tetragonal CeNiB4 [I4/mmm], neutral V_Ce (20-fold site), 24-atom cell by r2SCAN+rVV10 → DOS near E_F (about ±0.4 eV) 0.705 states/eV per atom
monoclinic GaAl3Sb4 [Pm], neutral V_Ga, 32-atom cell by r2SCAN → mean radial shift ⟨Δr⟩ of the defect's first neighbours (negative if inward) -0.226 Å, maximum host-atom displacement Δr_max 0.250 Å
triclinic Pb2CdS2Se [P1] by MACE-MPA-0 (machine-learned potential) → compression modulus 23 GPa
LaY4 [R-3m], (0001) surface, 14.4 Å film by r2SCAN+SOC → calculated electronic band gap 0.00 eV